DFT results

rhombohedral perovskite lanthanum aluminum oxide, Mg$_\text{Al}$-H$_\text{i}$ pair, charge 0, atom: Mg with 1 H at 1.88 Å and 6 O at 1.91 to 2.10 Å, part of the defect
functional: r2SCAN ΔSCF
remark: such values missed their lab check, which had only other elements; the frozen core may make Mg's shifts 10 to 20% too large
ΔE$_{B}$(Mg 2p) relative to Mg_Al (q = -1): 0.44 eV
initial-state contribution to the Mg 2p core-level shift relative to substitutional Mg on the Al site in charge state -1: 0.46 eV
final-state relaxation contribution to the Mg 2p BE shift (reference: Mg on the Al sublattice at charge -1): -0.02 eV

HfZrO4 (Pc), Mg on Hf's site next to Y on Hf's site, polar orthorhombic phase, Hf and Zr in alternate (001) planes, charge -1, atom: Mg with 7 O at 1.98 to 2.38 Å, part of the defect
functional: PBEsol ΔSCF on r2SCAN geometries
remark: such values missed their lab check, which had only other elements; the frozen core may make Mg's shifts 10 to 20% too large
ΔE$_{B}$(Mg 2p) relative to Mg_Hf (q = -2): 0.05 eV

cuprite (dicopper oxide), Mg$_\text{Cu}$-Na$_\text{Cu}$ pair, charge +1, atom: Mg with 4 O at 1.96 to 2.07 Å, part of the defect
functional: r2SCAN ΔSCF
remark: such values missed their lab check, which had only other elements; the frozen core may make Mg's shifts 10 to 20% too large
ΔE$_{B}$(Mg 2p) relative to Mg_Cu (q = +1): -0.12 eV
initial-state contribution to the Mg 2p core-level shift relative to substitutional Mg on the Cu site in charge state +1: -0.12 eV
final-state relaxation contribution to the Mg 2p BE shift (reference: Mg on the Cu sublattice at charge +1): 0.00 eV

wurtzite aluminium nitride, Mg$_\text{Al}$-Ti$_\text{Al}$ pair, charge 0, atom: Mg with 4 N at 2.01 to 2.07 Å, part of the defect
functional: HSE06 ΔSCF on r2SCAN geometries
remark: such values missed their lab check, which had only other elements; the frozen core may make Mg's shifts 10 to 20% too large
ΔE$_{B}$(Mg 2p) relative to Mg_Al (q = -1): 0.66 eV

β-trisilicon tetranitride, Hf$_\text{Si}$-Mg$_\text{Si}$ pair, charge 0, atom: Mg with 4 N at 1.92 to 2.13 Å, part of the defect
functional: r2SCAN ΔSCF
remark: such values missed their lab check, which had only other elements; the frozen core may make Mg's shifts 10 to 20% too large
ΔE$_{B}$(Mg 2p) relative to Mg_Si (q = -2): 1.65 eV
initial-state contribution to the Mg 2p core-level shift relative to substitutional Mg on the Si site in charge state -2: 1.67 eV
final-state relaxation contribution to the Mg 2p BE shift (reference: Mg on the Si sublattice at charge -2): -0.02 eV

alpha-Al2O3 (R-3c), Mg on Al's site next to Zr on Al's site, charge 0, atom: Mg with 6 O at 1.90 to 2.13 Å, part of the defect
functional: PBEsol ΔSCF on r2SCAN geometries
remark: such values missed their lab check, which had only other elements; the frozen core may make Mg's shifts 10 to 20% too large
ΔE$_{B}$(Mg 2p) relative to Mg_Al (q = -1): 0.55 eV

monoclinic hafnium dioxide (P2$_{1}$/c), Mg$_\text{Hf}$-W$_\text{Hf}$ pair, charge 0, atom: Mg with 7 O at 2.04 to 2.38 Å, part of the defect
functional: r2SCAN ΔSCF
remark: such values missed their lab check, which had only other elements; the frozen core may make Mg's shifts 10 to 20% too large
ΔE$_{B}$(Mg 2p) relative to Mg_Hf (q = -2): 0.62 eV
initial-state contribution to the Mg 2p core-level shift relative to substitutional Mg on the Hf site in charge state -2: 0.62 eV
final-state relaxation contribution to the Mg 2p BE shift (reference: Mg on the Hf sublattice at charge -2): 0.00 eV

boron nitride (F$\bar{4}$3m), Mg$_\text{B}$-V$_\text{N}$ pair, charge -2, atom: Mg with 3 N at 1.90 Å and 3 B at 2.03 to 2.32 Å, part of the defect
functional: PBEsol ΔSCF on r2SCAN geometries
remark: such values missed their lab check, which had only other elements; the ground state's spin is unsure; the frozen core may make Mg's shifts 10 to 20% too large
ΔE$_{B}$(Mg 2p) relative to Mg_B (q = -1): 0.17 eV

4H-carborundum, Cl$_\text{C}$-Mg$_\text{Si}$ pair, 4H polytype, charge -1, on the C site with 4 Si at 1.88 to 1.90 Å and the Si site with 4 C at 1.88 to 1.89 Å, atom: Mg with 3 C at 2.02 to 2.03 Å and 1 Cl at 2.30 Å, part of the defect
functional: r2SCAN ΔSCF
remark: such values missed their lab check, which had only other elements; the frozen core may make Mg's shifts 10 to 20% too large
ΔE$_{B}$(Mg 2p) relative to Mg_Si (q = -2): 1.20 eV
initial-state contribution to the Mg 2p core-level shift relative to substitutional Mg on the Si site in charge state -2: 1.18 eV
final-state relaxation contribution to the Mg 2p BE shift (reference: Mg on the Si sublattice at charge -2): 0.02 eV